DFT results

formula	symmetry	method	atomic volume [A^3/atom]
Sc2AlGe2	Immm	r2SCAN	18.5